Computed values

| Formula | Space group | System | Functional | Remark | Substitution energy [eV] |
|---|---|---|---|---|---|
| trigonal In₂AlAs₃ | #156 | Se substitutional on As (site 5 of 6), 1 in 24 | r2SCAN | doubtful | 0.2 |